Computed values

Crystal, System, Theory, C-H distance in the transition state (breaking bond) [Å], Magnitude of the transition state's imaginary frequency (rigid slab) [cm-1], Net Bader charge on the adsorbate in the transition state [e], Zero-point correction to the forward barrier [eV]
the reaction HCOOH* → COOH* + H* on Ru(0001) precovered with 2.0 CH2CHCHCH2 per nm², 1.02 nm² cell, rev-vdW-DF2, 1.43, 537, -0.64, -0.12
dissociation of adsorbed CF3CHO into adsorbed CF3CO and H on Rh(100), -, rev-vdW-DF2, 1.47, 605, -0.66, -0.11